compound; symmetry; method; result
GaAl7N8; Cmmm; HSE06+BSE; index of refraction at 589 nm (excitons included) 2.357
Cu2Te2S; #12; HSE03; electronic DOS in a window of about ±0.2 eV centered on the Fermi energy 0.308 states/eV per atom